DFT results

We ran MACE-MPA-0 (machine-learned potential) on a neutral Sc-on-V antisite in ScV2Ga4 (I4/mmm) (28-atom cell, from the pure elements) and found that its E_form is -0.08 eV.

We ran DFT (PBEsol) on a neutral molybdenum vacancy defect (Vac(Mo)) (site 1 of 4) in WMo₇ (No. 123) (supercell size: 32 atoms, chemical potential limit: W-rich) (remark: doubtful) and found that its E_form is 2.94 eV.

When a neutral B interstitial in ScZrCu10 (Pmmm) (24-atom cell, from the pure elements) is calculated with r2SCAN+SOC (remark: doubtful: it includes the strain energy of another functional's geometry), the E_form is 0.53 eV.

We ran DFT (r2SCAN) on a neutral niobium vacancy defect (Vac(Nb)) (next to 3 Mo, 6 Nb, 1 Ta and 4 W) in TaNb₃W₃Mo (No. 160) (32-site supercell, all Δμ = 0 relative to the elemental phases) and found that its E_form is 3.93 eV.

We ran vdW-DF on a neutral In-on-Ag antisite (5-fold site) in La2Ag3Zn4In (P-4m2) (30-atom cell, from the pure elements) (remark: doubtful: it includes the strain energy of another functional's geometry) and found that its E_form is -0.03 eV.

We ran DFT (PBEsol) on a neutral gallium antisite on the scandium site (Ga(Sc)) (14-fold site) in Sc₅Ga₂Si (No. 69) (32-site supercell, all Δμ = 0 relative to the elemental phases) (remark: doubtful: it relaxed to a cell whose proportions differ from the given one's by over 8%) and found that its E_form is -0.01 eV.

When a neutral rhodium vacancy defect (Vac(Rh)) in Hf₂Rh (No. 227) (supercell size: 24 atoms, chemical potential limit: Rh-rich) is calculated with DFT (r2SCAN), the E_form is 3.35 eV.

When a neutral silicon vacancy defect (Vac(Si)) in USiS (No. 129) (24-site supercell, all Δμ = 0 relative to the elemental phases) is calculated with PET-OMat-S (machine-learned potential), the E_form is 1.88 eV.

We ran MACE-MPA-0 (machine-learned potential) on a neutral cobalt antisite on the aluminum site (Co(Al)) (11-fold site) in TiCoAl₅ (No. 123) (28-site supercell, all Δμ = 0 relative to the elemental phases) and found that its E_form is 0.38 eV.

We ran hybrid DFT (HSE06) on a neutral zirconium vacancy defect (Vac(Zr)) (site 3 of 3) in Hf₂Zr₅C₇ (No. 166) (42-site supercell, all Δμ = 0 relative to the elemental phases) (remark: doubtful: it includes the strain energy of another functional's geometry) and found that its E_form is 10.90 eV.

We ran SOGGA on a neutral oxygen vacancy defect (Va(O)) (site 3 of 4) in MgMnVP₂O₈F₂ (No. 2) (30-site supercell, all Δμ = 0 relative to the elemental phases) (remark: doubtful: it includes the strain energy of another functional's geometry) and found that its E_form is 4.43 eV.

When a neutral phosphorus vacancy defect (Vac(P)) (site 1 of 6) in InGa₄AlP₆ (No. 25) (24-site supercell, all Δμ = 0 relative to the elemental phases) is calculated with r2SCAN+rVV10, the E_form is 3.49 eV.

We ran hybrid DFT (HSE06) on a neutral silver vacancy defect (Vac(Ag)) (site 2 of 4) in Ag₅Cu₃ (No. 8) (supercell size: 32 atoms, chemical potential limit: Cu-rich) (remark: doubtful: it includes the strain energy of another functional's geometry) and found that its E_form is 0.91 eV.

We ran BLYP on a neutral Ta vacancy in TaNbSi2P2 (P4mm) (24-atom cell, from the pure elements) (remark: doubtful: it includes the strain energy of another functional's geometry) and found that its E_form is 3.17 eV.

We ran DFT (PBEsol) on a neutral palladium vacancy defect (Vac(Pd)) in kotulskite (palladium monotelluride) (supercell size: 32 atoms, chemical potential limit: Te-rich) and found that its E_form is -0.21 eV.

When a neutral hydrogen interstitial defect (Hᵢ) in hafnium tetraiodide (No. 2) (supercell size: 30 atoms, chemical potential limit: Hf-rich) is calculated with r2SCAN+D3(BJ), the E_form is 1.85 eV.

When a neutral cobalt antisite on the titanium site (Co(Ti)) (12-fold site) in Ti₆CoSe₂ (No. 157) (27-site supercell, all Δμ = 0 relative to the elemental phases) is calculated with PET-OMat-S (machine-learned potential), the E_form is 0.85 eV.

We ran r2SCAN+SOC on a neutral Nb vacancy (next to 2 Nb and 6 Ru) in Nb2Ru (P-3m1) (54-atom cell, Ru-rich) and found that its E_form is 2.65 eV.

We ran DFT (r2SCAN) on a neutral gold interstitial (Auᵢ) in La₂Pd₄AuSb₃ (No. 115) (30-site supercell, all Δμ = 0 relative to the elemental phases) (remark: doubtful: it includes the strain energy of another functional's geometry) and found that its E_form is 1.61 eV.

We ran hybrid DFT (HSE06) on a neutral Ga-on-Al antisite in ScGa2AlN4 (Amm2) (32-atom cell, from the pure elements) (remark: doubtful: it includes the strain energy of another functional's geometry) and found that its E_form is 1.74 eV.

We ran vdW-DF-C09 on a neutral P-on-Al antisite (site 1 of 6) in Al3NP2 (P3m1) (48-atom cell, from the pure elements) (remark: doubtful: it includes the strain energy of another functional's geometry) and found that its E_form is 2.16 eV.

We ran DFT (r2SCAN) on a neutral indium vacancy defect (Vac(In)) (next to 6 In, 7 La and 1 Y) in La₅YIn₆ (No. 12) (24-site supercell, all Δμ = 0 relative to the elemental phases) and found that its E_form is 1.61 eV.

When a neutral magnesium antisite on the gold site (Mg(Au)) in Mg₄Au₂Sn (No. 166) (28-site supercell, all Δμ = 0 relative to the elemental phases) is calculated with hybrid DFT (HSE06) (remark: doubtful: it includes the strain energy of another functional's geometry), the E_form is 1.55 eV.

When a neutral magnesium vacancy defect (Vac(Mg)) (next to 5 Se and 1 Te) in Mg₂Pb₂Se₃Te (No. 1) (32-site supercell, all Δμ = 0 relative to the elemental phases) is calculated with rev-vdW-DF2 (remark: doubtful: it includes the strain energy of another functional's geometry), the E_form is 3.02 eV.